Computed values

wurtzite GaN, Be_Ga-Be_Ga pair, charge -1, spin 1/2, about Cs symmetry, nucleus: Be with 4 N at 1.77 to 1.83 Å, part of the defect, 1.77 Å from the atom with the most spin by PBEsol on HSE06 geometries -> ⁹Be isotropic hyperfine interaction constant a 3.23 MHz, axial hyperfine constant (A∥ − a_iso)/2 of the ⁹Be nucleus -0.86 MHz, ⁹Be quadrupole coupling constant 0.26 MHz, N↑ − N↓ in the atom's Voronoi cell -0.003 electrons
bixbyite In2O3 (Ia-3), Be on In's site, charge 0, spin 1/2, on the In site with 6 O at a mean 2.19 Å, about C1 symmetry, nucleus: Be with 3 O at 1.60 to 1.66 Å, part of the defect, 2.99 Å from the atom with the most spin by DD-PBE0 on HSE06 geometries (remark: a lower, rearranged state exists) -> ⁹Be isotropic hyperfine interaction constant a 0.46 MHz, axial hyperfine constant (A∥ − a_iso)/2 of the ⁹Be nucleus -0.36 MHz, ⁹Be quadrupole coupling constant 1.98 MHz, N↑ − N↓ in the atom's Voronoi cell -0.003 electrons
diamond (C), Be_C-O_C pair, charge +1, spin 1/2, about Cs symmetry, nucleus: Be with 3 C at 1.63 to 1.75 Å and 1 O at 1.64 Å, part of the defect, 1.75 Å from the atom with the most spin by PBEsol on HSE06 geometries -> ⁹Be isotropic hyperfine interaction constant a 0.74 MHz, axial hyperfine constant (A∥ − a_iso)/2 of the ⁹Be nucleus -2.95 MHz, ⁹Be quadrupole coupling constant -1.80 MHz, N↑ − N↓ in the atom's Voronoi cell 0.097 electrons
4H-SiC, Be_Si-Be_Si pair, 4H polytype, charge -1, spin 1/2, on the hexagonal site of Si and the hexagonal site of Si, about C1 symmetry, nucleus: Be with 3 C at 1.80 to 1.81 Å, part of the defect, 3.86 Å from the atom with the most spin by r2SCAN on HSE06 geometries -> ⁹Be isotropic hyperfine interaction constant a -0.27 MHz, axial hyperfine constant (A∥ − a_iso)/2 of the ⁹Be nucleus -0.20 MHz, ⁹Be quadrupole coupling constant 2.02 MHz, N↑ − N↓ in the atom's Voronoi cell -0.004 electrons
w-AlN, Be_Al-Li_Al pair, charge -1, spin 1, about C1 symmetry, nucleus: Be with 4 N at 1.78 to 1.84 Å, part of the defect, 1.78 Å from the atom with the most spin by r2SCAN on HSE06 geometries -> ⁹Be isotropic hyperfine interaction constant a 2.37 MHz, axial hyperfine constant (A∥ − a_iso)/2 of the ⁹Be nucleus -0.49 MHz, ⁹Be quadrupole coupling constant 0.23 MHz, N↑ − N↓ in the atom's Voronoi cell -0.007 electrons